| Crystal | Space group | Case | Theory | Remark | Result |
|---|---|---|---|---|---|
| α-cristobalite SiO2(101) with 4.9 F per nm² | - | etch step (*O)3SiF + CF2(g) → (*O)2SiF-CF2-*O (CF2 inserting into the Si-O back bond), 1.63 nm² cell | HSE06-D3(BJ)//r2SCAN+rVV10 | not checked against measurements | adsorption energy of the pre-reaction complex (negative if exothermic) -0.19 eV; ΔE_rxn from isolated reactants to product -0.69 eV |
| clean Si(001)-2×1, strained by +3.0% in its plane | - | reaction PH3(g) → PH2* + H* (dissociative adsorption) at the two atoms of one dimer (bare Si and bare Si), 2.51 nm² cell | transition-state theory on HSE06-D3(BJ)//r2SCAN+rVV10 | r2SCAN+rVV10 missed its lab check on barriers | log10 k (s⁻¹) for barrier crossing from the adsorbed state, 400 °C 7.8; log10 k (s⁻¹) for barrier crossing from the adsorbed state, 600 °C 8.9; log10 k (s⁻¹) for barrier crossing from the adsorbed state, 800 °C 9.6; log10 k (s⁻¹) for barrier crossing from the adsorbed state, 1000 °C 10.1 |
| CsCl-type IrAl(110) / about 10 Å of melt-quenched TiN / CsCl-type IrAl(110) junction | - | lowest-energy of 3 small samples, layers listed bottom to top, close-packed rows parallel | r²SCAN | a learned potential made the glass | net QTAIM charge per unit area of the lower IrAl -2.0 e/nm²; total Bader net charge of the TiN divided by cross-sectional area 2.8 e/nm²; net Bader charge per area of the upper IrAl -0.8 e/nm² |
| FeSi-type AlPt | - | - | GGA-PBEsol | not checked against measurements | combined area of the spin-up and spin-down Fermi surfaces 8.28 Å⁻²; vF (Fermi-surface average) 5.94 ×10⁵ m/s; g(EF), electronic density of states per atom at the Fermi level 0.149 states/(eV atom) |
| gaseous MoO2F2⁻ | - | doublet, anion of: difluorodioxomolybdenum | ωB97X-D3(BJ) | - | Hirshfeld charge on Mo 0.73 e; Hirshfeld charge on each O atom -0.49 e; Hirshfeld charge on each F atom -0.37 e; Hirshfeld Nα − Nβ for the Mo atom 0.83; Hirshfeld spin population on each O atom 0.02; Hirshfeld spin population on each F atom 0.06 |
| SiI2OH adsorbed on Mo/Si-terminated tetragonal MoSi2(110) | - | - | r2SCAN+rVV10//rev-vdW-DF2 | the same calculation in rev-vdW-DF2 missed its lab check | ΔE_form (ref. H₂O(g), SiH₄(g), HI(g), H₂(g)) -4.85 eV |
| aqueous-phase silicon–oxygen bond scission by HF with H₃O⁺ participation in silicon oxynitride modeled as the Si(NH₂)₃-OSiH₃ cluster | - | 3 more waters included explicitly, 1 mol dm⁻³ etchant with its components already associated, proceeds associatively | PBE0-D3(BJ)/SMD//B3LYP-D4 | this method missed its lab check; in ωB97M-V/SMD it lies below a neighboring minimum, so is no barrier from that side | relative Gibbs energy of TS2 (2 H transfers, 25 °C, separated reactants = 0) -70.6 kJ/mol; free energy of the H-transfer transition state TS4 relative to the isolated reactants at 25 °C -89.3 kJ/mol |
| Ta((CH3)3CNH)N adsorbed on N-terminated ε-TaN(10-11) | - | - | rev-vdW-DF2 | - | net Bader charge of the adsorbate -0.18 e; Δφ on adsorption at 1.12 nm² per adsorbate -1.20 eV; upper end of the adsorbate's harmonic vibrational spectrum 3322 cm⁻¹ |
| antiparallel HfSe₂ bilayer undergoing an interlayer translation from the AbC AcB to the AbC BaC registry | - | with -2% biaxial strain applied, stacking notation starts at the bottom, capitals mark anions | rev-vdW-DF2 | not checked against measurements; rough, as the gap is nearly or fully closed; sensitive to the choice of valence shells | interlayer binding energy per unit area 19.49 meV/Å²; interlayer sliding barrier 12.69 meV per unit cell; sliding energy barrier per unit area 1.094 meV/Å²; ideal interlayer shear strength 259 MPa |
| clean Cu(111) surface versus an a-SiO₂ surface with 4.1 OH groups per nm² | - | initial uptake of MoCl5 after the inhibitor butylphosphonic acid (100 Pa; a layer with a one-molecule gap in each cell wherever it stays), p_precursor = 10 Pa | transition-state theory on optB88-vdW//r2SCAN+rVV10 (no better than guessing on published processes) | r2SCAN+rVV10 missed its lab check on sticking probabilities; first steps on ideal surfaces, not a film's selectivity; one patch of a glass that a learned potential made; the limits are for a further step that takes 1 s or no time; the slab has a lower form; this approach missed its lab check on selectivity; uptake on Cu(111) is rough | minimum log10 ratio of the uptake rate on Cu(111) to that on SiO₂ at 250 °C -9.8; minimum log10 ratio of the uptake rate on Cu(111) to that on SiO₂ at 400 °C -11.5; minimum log10 ratio of the uptake rate on Cu(111) to that on SiO₂ at 550 °C -12.5; upper limit of the common logarithm of the uptake rate on Cu(111) divided by that on SiO₂, 250 °C -6.6; upper limit of the common logarithm of the uptake rate on Cu(111) divided by that on SiO₂, 400 °C -6.1; upper limit of the common logarithm of the uptake rate on Cu(111) divided by that on SiO₂, 550 °C -5.7 |
| wurtzite GaN | P63mc | interstitial Ru | r2SCAN with HSE06 band edges + a polaron self-interaction correction | a lower state may be missing; a charge may not be stable | E_ZPL (hole capture, initial charge +1) 2.43 eV; Franck–Condon relaxation energy on hole trapping by the +1 charge state 0.82 eV; mean phonon energy of the q → q + 1 hole-capture transition with q = +1 63 meV; lower limit of the Huang-Rhys parameter for hole capture at q = +1 13.1; classical energy barrier for hole capture by multiphonon emission at charge +1 0.80 eV; free-to-bound emission linewidth at 300 K (hole capture in charge state +1) 0.58 eV |
| tetragonal (P42/nmc) Hf0.5Zr0.5O2 with Y on 12.5% of the cation sites and compensating vacancies on 3.12% of the O sites | - | clamped to the polar phase's (111) plane at 0% biaxial strain, in its own lowest orientation, one quasi-random Hf14Zr14Y4O62 cell | LDA | not checked against measurements; the tetragonal cell is distorted, and is tetragonal only on average | shortest edge length of the pseudo-cubic unit cell 5.070 Å; pseudocubic lattice parameter bpc, with apc ≤ bpc ≤ cpc 5.079 Å; longest pseudocubic axis 5.102 Å |
| non-crystalline Ga-Zn oxide of metal composition Ga:Zn = 1:5 | - | Zn atom (bonded to 4 O; 3.80 Å from the defect) at interstitial H (charge -1; as H on metal; nearest metals Zn at 1.6 Å, Zn at 1.7 Å, Zn at 3.2 Å, Zn at 3.2 Å and Zn at 3.2 Å) | LAK on r2SCAN geometries | such values missed their lab check; a learned potential made the glass; usually not the lowest form at this charge | zinc-67 quadrupolar coupling C_Q 22.3 MHz |
| Ta_4/α-Al₂O₃(0001) (clean surface) | - | not reacted with the substrate | HSE06+D3(BJ)//r2SCAN+rVV10 | the same calculation in r2SCAN+rVV10 missed its lab check; the flat form isn't level | energy of the heaped or upright form less the flat-lying form 0.57 eV |
| oxidation of the Si-Si linkage in SiH₂(OH)-Si(SiH₃)₃ (a molecular model of silicon) in aqueous media with H₂O₂ as the oxidant | - | 3 additional explicit water molecules, 1 M etchant, stepwise oxidation | ωB97M-V/SMD//B3LYP-D4 | this method missed its lab check; in ωB97M-V/SMD it lies below a neighboring minimum, so is no barrier from that side | relative Gibbs energy of TS2 (2 H transfers, 25 °C, separated reactants = 0) 69.4 kJ/mol |
| OH-terminated amorphous Ta₂O₅ (4.7 OH nm⁻²) | - | tetrakis(dimethylamido)hafnium adsorbed on a full inhibitor layer of acetic acid (bound by AcOH + OH* → C2H3O2* + H2O; 3.9 per nm²), less one molecule per cell,, 1.27 nm² surface unit cell | transition-state theory on r2SCAN+rVV10 | not checked against measurements; one patch of a glass that a learned potential made; the slab has a lower form; with estimated vibrations | Arrhenius activation energy of molecular desorption at 250 °C 1.25 eV; log10 of the attempt frequency for molecular desorption in s⁻¹ at 250 °C 23.7; base-10 logarithm of the rate constant for desorption of the intact molecule in s⁻¹ at 150 °C 8.8; base-10 logarithm of the rate constant for desorption of the intact molecule in s⁻¹ at 250 °C 11.7 |